| Compound | Symmetry | Method | Electronic density of states at the Fermi level N(E_F) [per eV per atom] |
|---|---|---|---|
| NiV2Se4S2 | C2/m | r²SCAN+rVV10 | 0.25 |
| Ti2ZnGa3 | Cmmm | DFT (r2SCAN) | 0.42 |
| Zr4CS5 | C2/m | DFT (r2SCAN) | 0.34 |
| Sc3MgO | Cm | DFT (r2SCAN) | 0.63 |
| α-iron disilicide | - | DFT (r2SCAN) | 0.30 |
| SrMg2Rh | Cmcm | DFT (r2SCAN) | 0.48 |
| CaSc2Cu4Si4 | Immm | DFT (r2SCAN) | 0.28 |
| MoCr5Ge2 | P-4m2 | DFT (r2SCAN) | 0.70 |